Computed values

Calculations on the surface reaction Ir(CH2CHCH)_ad → Ir_ad + CH2CHCH_ad on IrSi(011) (Si-terminated, b < a < c axis convention) with harmonic transition-state theory on RPBE//rev-vdW-DF2 (remark: the surface itself rearranges) yield a log10(k_1/s⁻¹), forward step, T = 200 °C of 1.3, a log10(k_1/s⁻¹), forward step, T = 300 °C of 3.3, a log10(k_1/s⁻¹), forward step, T = 400 °C of 4.8 and a 300 °C reverse rate constant per site at unit coverages, log10(k/s⁻¹) of 5.9.

With harmonic transition-state theory on RPBE//rev-vdW-DF2, we obtain for the reaction Si(CH3)(OC(CH3)(CHC(CH3)(O)))* → acac* + SiCH3* on Cu(111) (acac: acetylacetonate) a log10(k_1/s⁻¹), forward step, T = 200 °C of 4.0, a log10(k_1/s⁻¹), forward step, T = 300 °C of 5.5, a log10(k_1/s⁻¹), forward step, T = 400 °C of 6.5 and a 300 °C reverse rate constant per site at unit coverages, log10(k/s⁻¹) of 8.4.

With harmonic transition-state theory on r²SCAN+rVV10//rev-vdW-DF2, we obtain for bond cleavage in MoO(OH)Cl* yielding Mo(OH)Cl* and O* on the Mo/N-terminated (001) facet of β-phase Mo2N (remark: the same calculation in rev-vdW-DF2 missed its lab check on barriers) a log10(k_1/s⁻¹), forward step, T = 200 °C of -1.5, a log10(k_1/s⁻¹), forward step, T = 300 °C of 0.9, a log10(k_1/s⁻¹), forward step, T = 400 °C of 2.7 and a 300 °C reverse rate constant per site at unit coverages, log10(k/s⁻¹) of 8.3.

With harmonic transition-state theory on r²SCAN+rVV10//rev-vdW-DF2, we obtain for the reaction RuO(PhEt)* → RuO* + PhEt* on Ru(0001) (PhEt: ethylbenzene) (remark: the same calculation in rev-vdW-DF2 missed its lab check on barriers; DFT didn't follow the whole path; an earlier saddle may be higher) a log10(k_1/s⁻¹), forward step, T = 200 °C of 6.1, a log10(k_1/s⁻¹), forward step, T = 300 °C of 7.3, a log10(k_1/s⁻¹), forward step, T = 400 °C of 8.1 and a 300 °C reverse rate constant per site at unit coverages, log10(k/s⁻¹) of 2.1.

With harmonic transition-state theory on RPBE//rev-vdW-DF2, we obtain for C54-TiSi2(111), Si-terminated: cyclo[CH2CH2CH2CH2CH2CH2]* → cyclo[CH2CH2CH2CH2CH2CH]* + H* (remark: the reactant is unbound in this method, so this means little) a log10(k_1/s⁻¹), forward step, T = 200 °C of -4.9, a log10(k_1/s⁻¹), forward step, T = 300 °C of -2.0 and a log10(k_1/s⁻¹), forward step, T = 400 °C of 0.1.

Calculations on the reaction Mo((CH3)3CN)2Cl2* → Mo((CH3)3CN)Cl2* + (CH3)3CN* on Mo(110) with harmonic transition-state theory on optB88-vdW//rev-vdW-DF2 (remark: the same calculation in rev-vdW-DF2 missed its lab check on barriers; the barrier may be far too high, as the path may not begin at the reactant's lowest pose; it probably has a faster way to split; further bonds break past the saddle) yield a log10(k_1/s⁻¹), forward step, T = 200 °C of 6.9, a log10(k_1/s⁻¹), forward step, T = 300 °C of 7.7, a log10(k_1/s⁻¹), forward step, T = 400 °C of 8.3 and a log10 of the reaction probability per incident gas molecule at 300 °C of 0.0.

With harmonic transition-state theory on optB88-vdW//rev-vdW-DF2, we obtain for the conversion of adsorbed CH2CHC(O)CHCHCHC and adsorbed oxygen into adsorbed CH2CHC(O)CHCCHC and adsorbed OH on Rh(111) (remark: the same calculation in rev-vdW-DF2 missed its lab check on barriers) a log₁₀(k_1/s⁻¹), forward step, per site with θ = 1 for each adsorbed reactant, T = 200 °C of -2.1, a log₁₀(k_1/s⁻¹), forward step, per site with θ = 1 for each adsorbed reactant, T = 300 °C of 0.6, a log₁₀(k_1/s⁻¹), forward step, per site with θ = 1 for each adsorbed reactant, T = 400 °C of 2.6 and a 300 °C reverse rate constant per site at unit coverages, log10(k/s⁻¹) of 3.3.

Calculations on SiN(CH3)2* + H* → HN(CH3)2* + Si* on tetragonal MoSi2 (112), Si-terminated surface with harmonic transition-state theory on r²SCAN+rVV10//rev-vdW-DF2 (remark: the same calculation in rev-vdW-DF2 missed its lab check on barriers; the saddle is only one stage's, and another may be higher; DFT didn't follow the whole path) yield a log₁₀(k_1/s⁻¹), forward step, per site with θ = 1 for each adsorbed reactant, T = 200 °C of 2.3, a log₁₀(k_1/s⁻¹), forward step, per site with θ = 1 for each adsorbed reactant, T = 300 °C of 4.2, a log₁₀(k_1/s⁻¹), forward step, per site with θ = 1 for each adsorbed reactant, T = 400 °C of 5.6 and a 300 °C reverse rate constant per site at unit coverages, log10(k/s⁻¹) of 3.4.

With harmonic transition-state theory on RPBE//rev-vdW-DF2, we obtain for the reaction Ti(CH3CH(CH3)O)4(NH2)* → Ti(CH3CH(CH3)O)3(NH2)* + CH3CH(CH3)O* on N/Ti-terminated TiN(100) a log10(k_1/s⁻¹), forward step, T = 200 °C of 2.7, a log10(k_1/s⁻¹), forward step, T = 300 °C of 4.6, a log10(k_1/s⁻¹), forward step, T = 400 °C of 5.9 and a 300 °C reverse rate constant per site at unit coverages, log10(k/s⁻¹) of 1.7.

With harmonic transition-state theory on optB88-vdW//rev-vdW-DF2, we obtain for H atom transfer from adsorbed CH2CN to the Si-terminated CoSi2(111) surface, leaving CHCN* (remark: the same calculation in rev-vdW-DF2 missed its lab check on barriers) a log10(k_1/s⁻¹), forward step, T = 200 °C of 4.9, a log10(k_1/s⁻¹), forward step, T = 300 °C of 6.5, a log10(k_1/s⁻¹), forward step, T = 400 °C of 7.7 and a 300 °C reverse rate constant per site at unit coverages, log10(k/s⁻¹) of 6.8.

Calculations on the reaction IrCp(CO)* → Ir(Cp)* + CO* on Ir(111) with harmonic transition-state theory on rev-vdW-DF2 (remark: this method missed its lab check on barriers) yield a log10(k_1/s⁻¹), forward step, T = 200 °C of 12.0, a log10(k_1/s⁻¹), forward step, T = 300 °C of 12.1, a log10(k_1/s⁻¹), forward step, T = 400 °C of 12.2 and a 300 °C reverse rate constant per site at unit coverages, log10(k/s⁻¹) of 8.1.

Calculations on the bond-breaking step that turns adsorbed AlF2I into adsorbed AlFI plus fluorine adatom on Al/Ir-terminated IrAl(110) with harmonic transition-state theory on rev-vdW-DF2 (remark: this method missed its lab check on barriers; a pose with a barely broken bond is lower) yield a log10(k_1/s⁻¹), forward step, T = 200 °C of 0.9, a log10(k_1/s⁻¹), forward step, T = 300 °C of 2.9 and a log10(k_1/s⁻¹), forward step, T = 400 °C of 4.4.

Calculations on SiH3N(C(CH3)(NCH3))(CH3)* → Me-amd* + SiH3* on Si-terminated RhSi(011) (MnP-type, b < a < c) (Me-amd: N,N'-dimethylacetamidinate) with harmonic transition-state theory on RPBE//rev-vdW-DF2 (remark: a lower path, on which other bonds change too, may exist; it probably has a faster way to split; only an estimate, as no saddle converged) yield a log10(k_1/s⁻¹), forward step, T = 200 °C of 7.6, a log10(k_1/s⁻¹), forward step, T = 300 °C of 8.5, a log10(k_1/s⁻¹), forward step, T = 400 °C of 9.1, a 300 °C reverse rate constant per site at unit coverages, log10(k/s⁻¹) of -2.7 and a log10 of the reaction probability per incident gas molecule at 300 °C of -9.9.

With harmonic transition-state theory on rev-vdW-DF2, we obtain for the reaction MoHCp2* → MoCp2* + H* on Si-terminated Mo3Si(110) (remark: this method missed its lab check on barriers) a log10(k_1/s⁻¹), forward step, T = 200 °C of 9.5, a log10(k_1/s⁻¹), forward step, T = 300 °C of 10.4, a log10(k_1/s⁻¹), forward step, T = 400 °C of 11.0 and a 300 °C reverse rate constant per site at unit coverages, log10(k/s⁻¹) of 10.0.

With harmonic transition-state theory on r²SCAN+rVV10//rev-vdW-DF2, we obtain for the reaction Al(N(CH3)2)2(acac)* → Al(N(CH3)2)(acac)* + N(CH3)2* on Al-terminated RuAl(100) (acac: acetylacetonate) (remark: the same calculation in rev-vdW-DF2 missed its lab check on barriers; the program warned about an electronic state) a log10(k_1/s⁻¹), forward step, T = 200 °C of 9.0, a log10(k_1/s⁻¹), forward step, T = 300 °C of 9.5, a log10(k_1/s⁻¹), forward step, T = 400 °C of 9.9, a 300 °C reverse rate constant per site at unit coverages, log10(k/s⁻¹) of 10.2 and a log10 of the reaction probability per incident gas molecule at 300 °C of 0.0.

With harmonic transition-state theory on r²SCAN+rVV10//rev-vdW-DF2, we obtain for the surface reaction NbCl5* + SiCl3* ⟶ NbCl4* + SiCl4* on the Si-terminated NbSi2(10-12) slab (remark: the same calculation in rev-vdW-DF2 missed its lab check on barriers; the surface itself rearranges; a much lower path may exist; further bonds break past the saddle) a log₁₀(k_1/s⁻¹), forward step, per site with θ = 1 for each adsorbed reactant, T = 200 °C of 0.4, a log₁₀(k_1/s⁻¹), forward step, per site with θ = 1 for each adsorbed reactant, T = 300 °C of 2.6, a log₁₀(k_1/s⁻¹), forward step, per site with θ = 1 for each adsorbed reactant, T = 400 °C of 4.1 and a 300 °C reverse rate constant per site at unit coverages, log10(k/s⁻¹) of 5.1.

With harmonic transition-state theory on optB88-vdW//rev-vdW-DF2, we obtain for the reaction Ni(iPr-amd)* → Ni(CH3CH(CH3)NC(CH3)NC(CH3)CH3)* + H* on Al/Ni-terminated NiAl(110) (iPr-amd: N,N'-diisopropylacetamidinate) (remark: the same calculation in rev-vdW-DF2 missed its lab check on barriers) a log10(k_1/s⁻¹), forward step, T = 200 °C of 0.3, a log10(k_1/s⁻¹), forward step, T = 300 °C of 2.6, a log10(k_1/s⁻¹), forward step, T = 400 °C of 4.3 and a 300 °C reverse rate constant per site at unit coverages, log10(k/s⁻¹) of 7.0.

Calculations on the reaction Ni(CH2CHCH2)(Cp)* → Ni(CH2CHCH2)* + (Cp)* on Ni/Si-terminated NiSi(111) with harmonic transition-state theory on RPBE//rev-vdW-DF2 (remark: DFT didn't follow the whole path) yield a log10(k_1/s⁻¹), forward step, T = 200 °C of 8.7, a log10(k_1/s⁻¹), forward step, T = 300 °C of 9.5, a log10(k_1/s⁻¹), forward step, T = 400 °C of 10.1, a 300 °C reverse rate constant per site at unit coverages, log10(k/s⁻¹) of -6.9 and a log10 of the reaction probability per incident gas molecule at 300 °C of -4.5.

Calculations on the carbon-depositing step CNH* → NH* + C* on aluminum-terminated Al3Ti(110) with harmonic transition-state theory on RPBE//rev-vdW-DF2 yield a log10(k_1/s⁻¹), forward step, T = 200 °C of 6.4, a log10(k_1/s⁻¹), forward step, T = 300 °C of 7.6, a log10(k_1/s⁻¹), forward step, T = 400 °C of 8.4 and a 300 °C reverse rate constant per site at unit coverages, log10(k/s⁻¹) of 1.4.